Simulation summary

crystal; symmetry; system; method; remark; result
alpha-quartz SiO2; P3221; S on O's site next to Zr on Si's site, charge 0, atom: O with 1 Si at 1.60 Å and 1 Zr at 1.94 Å, 1.9 Å from the defect; PBEsol ΔSCF on r2SCAN geometries; such values missed their lab check; ΔEB(O 1s) relative to the perfect crystal -1.06 eV
third transition state of the Ti-O cleavage reaction in the aqueous etching of TiO2 by H3PO4 (modeled with the Ti(OH)3-OTi(OH)3 cluster); -; "3 further explicit waters, etchant at 1 mol/L, a path on which the metal first binds the new group; at this point: H transfer"; ωB97M-V/SMD//B3LYP-D4; -; "Wiberg bond order between the central Ti and the leaving O 0.57; IAO net charge q(Ti) of the central atom 1.48 e; partial charge on the leaving oxygen from intrinsic atomic orbital analysis -0.76 e"
silicon atom adsorbed on the (0001) surface of ruthenium; -; 1.7 Si/nm², most stable site; RPBE on rescaled rev-vdW-DF2 geometries; the same calculation in rev-vdW-DF2 missed its lab check on pure metals; adsorption energy (Si taken from solid Si, negative if exothermic) -0.88 eV
clean (110)-oriented RuAl surface; -; "C atom (in CH3; bonded to 3 H, and to 2 Ru and Al of the surface) of reacted SiMe3(OMe) (split into C3H9OSi (on Al and Ru) and CH3 (on Al and Ru)), surface coverage 1.00 nm⁻²"; RPBE ΔSCF on r2SCAN+rVV10 geometries; "not checked against measurements; other products may be lower"; core-level C 1s binding-energy shift (relative to C bonded to 3 H and O in gaseous SiMe3(OMe), after adding the adsorbate-free surface's work function) -3.22 eV
reaction hfac* → CF2C(O)CHC(CF3)O* + F* on Al-terminated θ-CuAl2(001); -; hfac: hexafluoroacetylacetonate; r2SCAN+rVV10//rev-vdW-DF2; "not checked against measurements; the surface itself rearranges"; reaction energy with each species adsorbed separately -1.78 eV
aqueous conversion of [TeCl(OH)3(H2O)2] (distorted octahedral, singlet) to [TeCl(OH)3(H2O)] (square pyramidal, singlet); -; balanced with H2O(l); PBE0-D3(BJ)/SMD//B3LYP-D4 with no outer waters; not checked against measurements; ΔG° at 25 °C -10.3 kJ mol⁻¹
Be-alloyed rock-salt MgO containing 2 Be in place of Mg per 16 formula units; -; 1 SQS cell, sp. gr. P1, (001) epi film fully strained on VN; r2SCAN+rVV10; not checked against measurements; "mean Be–X distance (X = bonded atom) 1.638 Å; d_min of Be bonds 1.600 Å; ECN of Be 3; largest deviation of Be from its ideal lattice site 0.72 Å; mean Mg–X distance (X = bonded atom) 2.067 Å; d_min of Mg bonds 1.970 Å"
threefold-coordinated Ga with a dangling bond, bonded to two As and one O, near the interface of Al2O3 on the cation-terminated In0.5Ga0.5As(001) surface; -; 0.5 Å into the In0.5Ga0.5As from interface 1, the upper cation-terminated (001) face of In0.5Ga0.5As against Al2O3, total charge +1, reaction: Ga-H + H in a bond of the channel → bare Ga + H2; HSE06; "one path at one site in one model; the bonds that change differ from those named; the reactants have a lower arrangement; not checked against measurements"; barrier for the forward reaction 0.80 eV
iridium; #225; randomly distributed P_Ir substitutional defects, 5.8 defects per 100 lattice sites, static lattice, directionally averaged; r2SCAN + Kubo-Greenwood on PBEsol geometries; "not checked against measurements; spin-orbit coupling, which is left out, would probably raise it"; "residual resistivity ρ0 30.4 uOhm cm; concentration-normalised residual resistivity of the defects 5.3 μΩ cm per % of sites"
defect complex of an oxygen vacancy and an added fluorine atom near the a-Al2O3/a-InGaZnO4 heterointerface; -; 0.6 Å into the a-Al2O3 from interface 1; HSE06; one site in one model; "total spin magnetisation in charge state +1 0.00 Bohr magnetons; nearest-neighbour distance of the F atom (F–Al), q = +1 1.89 Å; net atomic charge on the F atom from IAO population analysis, charge state +1 -0.50 e"
isolated slab with 8 metal-atom layers built from bulk ferroelectric Pca21 HfO2 in the (101) orientation; -; polar along c, added F⁻/H⁺ ion pairs at 1 per 36 Å² cell, anion on the positive face and cation on the negative; one-shot HSE06 on r2SCAN+rVV10 orbitals and geometries; "not checked against measurements; sensitive to the arrangement of H"; ionisation energy minus that of the adsorbate-free film (taken from the bulk valence band edge, mean of both sides) -0.17 eV
H-saturated Si(100)-(2×1) dimer surface, one H per dimer atom; -; reaction Si-H* + Hf(NEtMe)4 → Si-Hf(NEtMe)3* + HNEtMe (ligand exchange on a hydrogen-ended surface), surface cell area 1.18 nm²; HSE06-D3(BJ)//r2SCAN+rVV10; not checked against measurements; "energy of adsorption before reaction, with negative values for bound states -0.98 eV; reaction energy ΔE, separated reactants → separated products -0.32 eV; reaction energy from separated reactants to separated products, best site found -0.61 eV; reaction energy ΔE, separated reactants → adsorbed products (before desorption) -0.65 eV; energy required to desorb the gaseous product 0.33 eV"